Calculated properties

tetragonal CaRuCuSi2(100) slab (I-4m2), t_film = 6.0 Å | DFT (LDA) (remark: doubtful: it includes the strain energy of another functional's geometry) | surface formation energy 1.65 J m-2
ZrSe2 (C2/m) | DFT-PBEsol | ΔE_f -1.30 eV/atom